KAgAcScSe4 in P2/m; WC (remark: doubtful); reciprocal of the direction-averaged inverse hole effective mass: 0.408 m_0
Pb4SiGe3 in P3m1; DFT-r2SCAN; average volume per atom: 31.3 Å^3/atom
SrZrO2Te in P4mm; WC; CBM effective mass: 0.39 m_0
AgBS2 in P2_1; AK13; calculated E_gap: 1.67 eV
ScCo2Pb in Fm-3m; DFT (LDA); enthalpy of formation: -0.20 eV atom⁻¹
Sc2Mn3RuSi4 in C222; DFT-r2SCAN; magnetization M: 0.82 μ_B/atom
ScCu2Ga4 in R-3m; DFT (LDA); density of states within about 0.2 eV of the Fermi energy: 0.289 states/eV per atom
MgCd2Sc6In3 in C2/m; DFT-PBEsol; bulk elastic modulus: 72 GPa
La2InGaO6 in R-3; DFT-r2SCAN (remark: doubtful); reciprocal of the direction-averaged inverse hole effective mass: 1.502 m_0
PtPdNi2Si2 in P4mm, +0.8% uniaxial strain along [001]; DFT-HSE06; calculated E_gap: 0.00 eV
Ba2AuAs in Fm-3m; DFT-PBEsol; enthalpy of formation: -0.93 eV atom⁻¹
Ag2LaZn3 in P6/mmm; PET-OMat-S (machine-learned potential); enthalpy of formation: -0.30 eV atom⁻¹